Computed values

- AlMe3 adsorbed on chlorinated α-Al2O3(0001), with 5.1 terminal Cl and 5.1 bridging OH per nm², intact molecule, surface coverage 0.73 nm^-2: ωB97M-V//r2SCAN+rVV10 (remark: not checked against measurements; counts from the monomer, though the vapour can be largely dimers; at best metastable, as a reacted form is lower in r2SCAN+rVV10) ΔE_ads (negative means binding) -0.57 eV
- GeH4 adsorbed on hydroxylated bixbyite Y2O3(111), with 3.1 bridging OH per nm², coverage 0.52 per nm², intact: HSE06-D3//r2SCAN+rVV10 (remark: not checked against measurements) ΔE_ads (negative means binding) -0.51 eV
- GaMe3 adsorbed on a free monolayer of h-BN, intact molecule, surface coverage 0.74 nm^-2: HSE06-D3//r2SCAN+rVV10 (remark: not checked against measurements) ΔE_ads (negative means binding) -0.53 eV
- N2 on clean CoSi2(111) with a Si-Co-Si trilayer termination, intact molecule, surface coverage 0.91 nm^-2: vdW-DF2 (remark: not checked against measurements) ΔE_ads (negative means binding) 0.05 eV
- SiMe3(NHSiMe3) adsorbed on Ir(111), with a quarter layer of O in fcc hollows (2×2), intact molecule, surface coverage 0.98 nm^-2: rev-vdW-DF2 (remark: not checked against measurements) ΔE_ads (negative means binding) -1.00 eV
- H2O on θ = 0.5 ML O (threefold hollows, 2×1) on Mo(110), intact molecule, surface coverage 0.89 nm^-2: r2SCAN+rVV10 (remark: not checked against measurements) ΔE_ads (negative means binding) -0.78 eV
- Zn(iPr-amd)(C2H5) adsorbed on Co(0001), iPr-amd: N,N'-diisopropylacetamidinate: RPBE//rev-vdW-DF2 (remark: the same calculation in rev-vdW-DF2 missed its lab check) binding energy to the surface (negative if bound) 0.42 eV, formation energy taking Zn(s), CH4(g), NH3(g) and H2(g) as the reference states 10.81 eV
- Al(CH3)I2 on Al-terminated Al3Ta(110): rev-vdW-DF2 (remark: this method missed its lab check) binding energy to the surface (negative if bound) -2.20 eV, formation energy taking Al(s), CH4(g), HI(g) and H2(g) as the reference states -3.49 eV
- CO2 adsorbed on Mo/N-terminated β-Mo2N(001): optB88-vdW//rev-vdW-DF2 (remark: the same calculation in rev-vdW-DF2 missed its lab check) binding energy to the surface (negative if bound) -1.94 eV, formation energy (gas-phase references: H2O, CH4, H2) -0.07 eV
- Ni(111) with adsorbed HN(CH3)2: RPBE//rev-vdW-DF2 (remark: the same calculation in rev-vdW-DF2 missed its lab check) binding energy to the surface (negative if bound) -0.29 eV, formation energy (gas-phase references: CH4, NH3, H2) 1.90 eV
- Hdmap adsorbed on Ni/Si-terminated NiSi(010) (axes b < a < c), Hdmap: 1-dimethylamino-2-propanol: r2SCAN+rVV10//rev-vdW-DF2 (remark: the same calculation in rev-vdW-DF2 missed its lab check) binding energy to the surface (negative if bound) -1.66 eV, reaction energy of formation from gaseous CH4, H2O, NH3 and H2 3.42 eV
- HF on Al-terminated Al3Ti(110): rev-vdW-DF2 (remark: this method missed its lab check) binding energy to the surface (negative if bound) -0.26 eV